When cubic SrCaSn (F-43m) is calculated with PET-OMAD-S (machine-learned potential), the lowest optical phonon at the zone centre (negative if imaginary) is 119.3 cm⁻¹.

We ran MACE-MPA-0 (machine-learned potential) on Ba2Sr4Bi3O2 (I4/mmm) and found that its lowest optical phonon at the zone centre (negative if imaginary) is 32.49 cm⁻¹.

We ran MACE-MPA-0 (machine-learned potential) on trigonal Ti3Pd4In2 (P-3m1) and found that its lowest optical phonon at the zone centre (negative if imaginary) is 60.12 cm⁻¹.

When rhombohedral Mg3Ga (R-3m) is calculated with GGA-PBEsol, the lowest optical phonon at the zone centre (negative if imaginary) is 57.48 cm⁻¹.

We ran PET-OMat-S+D3(BJ) (machine-learned potential) on Zr2Sn3Se10 (C2/m) and found that its lowest optical phonon at the zone centre (negative if imaginary) is 38.48 cm⁻¹.

When cubic MgYHgTl (F-43m) is calculated with SevenNet-0 (machine-learned potential), the lowest optical phonon at the zone centre (negative if imaginary) is 59.18 cm⁻¹.

When SrCrNiP2 (I-4m2) is calculated with r²SCAN, the lowest optical phonon at the zone centre (negative if imaginary) is 106.5 cm⁻¹.

We ran GGA-PBEsol on cubic Y2CoZn (Fm-3m) and found that its lowest optical phonon at the zone centre (negative if imaginary) is 81.99 cm⁻¹.